DFT results

Task: estimate the r2SCAN meta-GGA result for benitoite (BaTiSi3O9).
Answer: density 3.66 g cm⁻³, decomposition energy (negative if stable) -21 meV/atom and atomization energy per atom 6.51 eV atom⁻¹
As measured, BaTiSi3O9 (P-6c2) has a density of 3.65 g/cm³ (benitoite, 298 K).

Task: estimate the r2SCAN meta-GGA result for GaNbO4 (Cmmm).
Answer: density 5.76 g cm⁻³, decomposition energy (negative if stable) 36 meV/atom and atomization energy per atom 5.97 eV atom⁻¹

Q: What does r2SCAN meta-GGA give for orthorhombic PbZrS3 (#62)?
A: The density is 5.32 g cm⁻³, the decomposition energy (negative if stable) is -17 meV/atom and the atomization energy per atom is 4.82 eV atom⁻¹.

Q: What does r2SCAN meta-GGA give for hexagonal ScMoB4 (#191)?
A: The density is 5.54 g cm⁻³, the decomposition energy (negative if stable) is 74 meV/atom, the atomization energy per atom is 6.44 eV atom⁻¹ and the electronic density of states at the Fermi level N(EF) is 0.31 per eV per atom.

Q: What does r2SCAN meta-GGA give for rock-salt CaO (Fm-3m)?
A: The density is 3.38 g cm⁻³, the decomposition energy (negative if stable) is -965 meV/atom and the atomization energy per atom is 5.68 eV atom⁻¹.
In the lab, it shows a density of 3.35 g/cm³ (theoretical (fully dense)) and a cohesive energy of 5.43 eV per atom.

Q: What does r2SCAN meta-GGA give for tetragonal Sr2YTaO6 (#87)?
A: The density is 6.36 g cm⁻³, the decomposition energy (negative if stable) is 16 meV/atom and the atomization energy per atom is 6.73 eV atom⁻¹.

Q: What does r2SCAN meta-GGA give for LiAcN (P4/nmm)?
A: The density is 5.77 g cm⁻³, the decomposition energy (negative if stable) is 242 meV/atom, the atomization energy per atom is 3.94 eV atom⁻¹ and the electronic density of states at the Fermi level N(EF) is 0.39 per eV per atom.

Task: estimate the r2SCAN+rVV10 result for tetragonal Hg5Ga2Se8 (#119).
Answer: density 7.27 g cm⁻³, decomposition energy (negative if stable) 21 meV/atom and atomization energy per atom 2.48 eV atom⁻¹
Experimentally, Hg5Ga2Se8 (cubic) has a density of 7.3806 g/cm³ (X-ray density).

Q: What does r2SCAN meta-GGA give for ilmenite-type CuVO3 (#148)?
A: The density is 5.47 g cm⁻³, the decomposition energy (negative if stable) is -6 meV/atom and the atomization energy per atom is 5.32 eV atom⁻¹.

Q: What does r2SCAN meta-GGA give for hexagonal Zr6AlAs2 (#189)?
A: The density is 6.56 g cm⁻³, the decomposition energy (negative if stable) is 31 meV/atom, the atomization energy per atom is 5.66 eV atom⁻¹ and the electronic density of states at the Fermi level N(EF) is 0.26 per eV per atom.

Task: estimate the r2SCAN meta-GGA result for monoclinic Ta2NbSe2S4 (#8).
Answer: density 6.29 g cm⁻³, decomposition energy (negative if stable) 10 meV/atom, atomization energy per atom 5.48 eV atom⁻¹ and electronic density of states at the Fermi level N(EF) 0.17 per eV per atom

Task: estimate the r2SCAN meta-GGA result for tetragonal Cu2Au6Ga (#136).
Answer: density 15.95 g cm⁻³, decomposition energy (negative if stable) 13 meV/atom, atomization energy per atom 3.53 eV atom⁻¹ and electronic density of states at the Fermi level N(EF) 0.30 per eV per atom

Q: What does r2SCAN meta-GGA give for CaMgPd (Pnma)?
A: The density is 4.23 g cm⁻³, the decomposition energy (negative if stable) is -22 meV/atom, the atomization energy per atom is 3.23 eV atom⁻¹ and the electronic density of states at the Fermi level N(EF) is 0.40 per eV per atom.

Q: What does r2SCAN meta-GGA give for BaCu10P4 (C2/m)?
A: The density is 6.96 g cm⁻³, the decomposition energy (negative if stable) is 28 meV/atom, the atomization energy per atom is 3.92 eV atom⁻¹ and the electronic density of states at the Fermi level N(EF) is 0.23 per eV per atom.

Task: estimate the r2SCAN meta-GGA result for La2In (P-6m2).
Answer: density 6.53 g cm⁻³, decomposition energy (negative if stable) 7 meV/atom, atomization energy per atom 3.91 eV atom⁻¹ and electronic density of states at the Fermi level N(EF) 0.74 per eV per atom

Task: estimate the r2SCAN meta-GGA result for cubic MgAg7 (#225).
Answer: density 9.31 g cm⁻³, decomposition energy (negative if stable) 14 meV/atom, atomization energy per atom 2.78 eV atom⁻¹ and electronic density of states at the Fermi level N(EF) 0.30 per eV per atom